Calculated properties

r²SCAN predicts that FeSnSe2 (space group Pmmn) has an electron density-of-states effective mass of 3.19 m_0, a minimum directional electron effective mass of 2.45 m_0, an electron effective mass in the heaviest direction of 23.45 m_0, a vertical energy gap from the conduction band edge to the next band up of 0.48 eV, a density of states effective mass of holes mdh of 0.94 m_0 and an effective hole mass mh* along the direction of smallest mass of 0.11 m_0.